First-principles data

an O vacancy near the interface of Al2O3 on Al0.25Ga0.75N(0001) (1.1 Å into the amorphous Al2O3 from interface 1, the Ga face, (0001), of Al0.25Ga0.75N against Al2O3, at a site bonded to 2 Al + 1 Ga) was studied in HSE06 (remark: one site in one model; a metastable level; a lower structure may be missing; this method missed its lab check), where its thermodynamic charge transition level ε(+2/+1) referenced to the Al0.25Ga0.75N valence band maximum equals 2.61 eV, its distance below the Al0.25Ga0.75N CBM of the Fermi level at which charge states +2 and +1 have equal formation energy equals 1.10 eV, its E(+2/+1) − E_V, with E_V of amorphous Al2O3 equals 2.92 eV and its depth of the (+2/+1) defect level below the conduction band edge of amorphous Al2O3 equals 2.51 eV.

H_i near the Si3N4/Al0.25Ga0.75N interfaces (polar faces of Al0.25Ga0.75N) (1.4 Å into the amorphous Si3N4 from interface 1, the metal face, (0001), of Al0.25Ga0.75N against Si3N4, bonded to 1 N at charge +1, bonded to 1 Si at charge -1) was studied in HISS (remark: one site in one model; a metastable level in HSE06; the defect moves or rebonds away from this site; the H stays a proton, with its electrons on the stack's own atoms; the same calculation in HSE06 missed its lab check), where its thermodynamic charge transition level ε(0/-1) referenced to the Al0.25Ga0.75N valence band maximum equals 2.68 eV.